First-principles data

Compound & Symmetry & Case & Functional & Remark & Defect formation energy [eV] \\
\hline
Ca2Al3Si4 & P21 & neutral Al-on-Ca antisite (18-fold site), 36-atom cell, from the pure elements & DFT (PBEsol) & - & 1.9 \\
La$_{2}$YLuO$_{6}$ & No. 146 & neutral vacant lanthanum site (VLa) (site 1 of 2), 30-atom supercell, elemental reference states & PET-OMat-S (machine-learned potential) & - & 11.9 \\
Cd3Zn3S2Se4 & P3m1 & neutral Se-on-S antisite (next to 4 Cd), 48-atom cell, from the pure elements & vdW-DF-cx & doubtful: it includes the strain energy of another functional's geometry & 0.3 \\
SrAu4Sb & F-43m & neutral Sb-on-Au antisite, 24-atom cell, from the pure elements & LAK & doubtful: it includes the strain energy of another functional's geometry & 1.1 \\
Pb$_{5}$CdSe$_{3}$Te$_{3}$ & No. 25 & neutral vacant tellurium site (VTe) (site 3 of 3), 24-atom supercell, elemental reference states & r2SCAN meta-GGA & - & 2.4 \\
TaSSe & - & neutral vacant selenium site (VSe) in a sheet, 36-atom supercell, elemental reference states & DFT (PBEsol) & doubtful & 1.6 \\
CaRh$_{3}$Sn$_{2}$ & No. 183 & neutral tin on the rhodium site (SnRh), 36-atom supercell, elemental reference states & PET-MAD-S 1.6 (machine-learned potential) & - & 1.3 \\
CuCd$_{6}$InO$_{8}$ & No. 111 & neutral vacant cadmium site (VCd) (site 3 of 3), 32-atom supercell, elemental reference states & r2SCAN meta-GGA & - & 2.6 \\
Pt$_{4}$Pd$_{4}$Bi & No. 139 & neutral vacant palladium site (VPd), 27-atom supercell, elemental reference states & r2SCAN+SOC & doubtful: it includes the strain energy of another functional's geometry & 0.8 \\
Y$_{2}$Pt$_{3}$PdGe$_{4}$ & No. 115 & neutral vacant germanium site (VGe) (site 3 of 3), 30-atom supercell, elemental reference states & DFT (PBEsol) & - & 2.3 \\
Sc$_{4}$CNO$_{2}$ & No. 139 & neutral vacant scandium site (VSc) (next to 2 C, 2 N and 2 O), 40-atom supercell, elemental reference states & r2SCAN-L & doubtful: it includes the strain energy of another functional's geometry & 4.9 \\
La3AuAl3Si2 & P31m & neutral Al-on-Si antisite, 27-atom cell, from the pure elements & MS2 & doubtful: it includes the strain energy of another functional's geometry & 0.3 \\